Calculated properties

an O vacancy with added H near the interface of amorphous HfO2 on monolayer WSe2, 2.0 Å into the amorphous HfO2 from interface 1; r2SCAN+rVV10 (remark: one site in one model; the defect moves or rebonds away from this site; includes a wider rearrangement of the stack; a lower structure may be missing; the passivant doesn't stay bonded at the defect; a nearby site is lower; a lower state of another sort isn't counted; an unsure charge correction; not checked against measurements); binding energy (positive if bound) relative to interstitial H 5.3 Å into the amorphous HfO2 (Fermi level at the VBM of monolayer WSe2): 0.49 eV